With DFT-PBE, we obtain for hexagonal La2Fe9Co3P7 (P-6) a net magnetic moment μ of 0.05 Bohr magnetons per atom.
With r²SCAN+rVV10, we obtain for cubic PbFe2SnO6 (Fm-3m) a net magnetic moment μ of 0.78 Bohr magnetons per atom.
With DFT-r2SCAN, we obtain for orthorhombic FeTe (Cmcm) (lattice parameters set to VTe values) a net magnetic moment μ of 0.00 Bohr magnetons per atom.
With DFT-r2SCAN, we obtain for orthorhombic LiBVO4 (Pnma) a net magnetic moment μ of 0.14 Bohr magnetons per atom.
With PBE+U, we obtain for tetragonal Cs2KMnF7 (P4/mbm) a net magnetic moment μ of 0.27 Bohr magnetons per atom.
With DFT-PBE, we obtain for tetragonal Mo2NiB (I-4) a net magnetic moment μ of 0.00 Bohr magnetons per atom.
With DFT (LDA), we obtain for cubic Fe4C (Pm-3m) (remark: doubtful) a net magnetic moment μ of 0.97 Bohr magnetons per atom.
Calculations on tetragonal Eu3In2O5F2 (I4/mmm) (lattice parameters set to Ba3In2O5F2 values) with LDA+U yield a net magnetic moment μ of 1.74 Bohr magnetons per atom.
With DFT-PBE, we obtain for tetragonal TaVSe5 (I4mm) (at 1 GPa) a net magnetic moment μ of 0.00 Bohr magnetons per atom.
Calculations on monoclinic CuCo2CrO4 (C2/m) with DFT (LDA) yield a net magnetic moment μ of 0.51 Bohr magnetons per atom.
Calculations on Sr2RuNbO6 (I4/m) (-1% uniaxial strain along [110]) with DFT-PBEsol yield a net magnetic moment μ of 0.10 Bohr magnetons per atom.
With DFT-PBE, we obtain for tetragonal TaTiCo6 (P4/mmm) (remark: doubtful) a net magnetic moment μ of 0.54 Bohr magnetons per atom.
With HSEsol, we obtain for Li6CoCl8 Suzuki phase ((111)-plane biaxial strain: -0.8%) a net magnetic moment μ of 0.20 Bohr magnetons per atom.
Calculations on hexagonal MgCuO2 (P-6m2) with DFT-r2SCAN yield a net magnetic moment μ of 0.13 Bohr magnetons per atom.
With DFT (LDA), we obtain for rhombohedral Mn3Co3S8 (R-3m) ((0001)-plane biaxial strain: +2.4%) a net magnetic moment μ of 0.44 Bohr magnetons per atom.
Calculations on Y3Fe3Co10C2 (P6/mmm) with DFT-PBE yield a net magnetic moment μ of 0.84 Bohr magnetons per atom.
With vdW-DF2, we obtain for trigonal Fe3Co2Mn (P-3m1) a net magnetic moment μ of 2.21 Bohr magnetons per atom.
Calculations on orthorhombic RuNbO4 (Cmmm) with LAK yield a net magnetic moment μ of 0.18 Bohr magnetons per atom.
Calculations on Sc4CrB3 (P63/mmc) with DFT-PBE yield a net magnetic moment μ of 0.00 Bohr magnetons per atom.
With DFT-PBEsol, we obtain for Fe2PtPd (Pmmm) a net magnetic moment μ of 1.62 Bohr magnetons per atom.
With PBE+U, we obtain for K6FeO4 (P63mc) a net magnetic moment μ of 0.43 Bohr magnetons per atom.
Calculations on tetragonal Sr2SbVO6 (P4/mmm) with revPBE yield a net magnetic moment μ of 0.16 Bohr magnetons per atom.
Calculations on tetragonal TiPt2Pd (P4mm) with SCAN (remark: doubtful) yield a net magnetic moment μ of 0.15 Bohr magnetons per atom.
Calculations on orthorhombic Pd3Au2CoSn2 (Pmm2) with DFT-PBEsol (remark: not the ground state) yield a net magnetic moment μ of 0.18 Bohr magnetons per atom.
Calculations on trigonal PbVNSb (P3m1) with DFT-PBE yield a net magnetic moment μ of 0.31 Bohr magnetons per atom.
Calculations on MnP-type FeP with rSCAN yield a net magnetic moment μ of 0.00 Bohr magnetons per atom.
With DFT-PBE, we obtain for orthorhombic Fe2Co2PtNi (Amm2) (ε_biax = +2% in the (001) plane, all other strains zero) a net magnetic moment μ of 1.71 Bohr magnetons per atom.
With r²SCAN+rVV10, we obtain for monoclinic W3Mo2CrN6 (C2/m) ((001)-plane biaxial strain: +2.4%) a net magnetic moment μ of 0.21 Bohr magnetons per atom.
Calculations on ReFeAs (P-62m) (at 2.5 GPa) with DFT-PBEsol yield a net magnetic moment μ of 0.09 Bohr magnetons per atom.
With DFT-PBEsol, we obtain for InFeO3 (Pm-3m) a net magnetic moment μ of 0.58 Bohr magnetons per atom.
With DFT-PBE, we obtain for YMn2O4 (R-3m) a net magnetic moment μ of 1.29 Bohr magnetons per atom.
With WC, we obtain for cubic NbWCo4 (F-43m) a net magnetic moment μ of 0.00 Bohr magnetons per atom.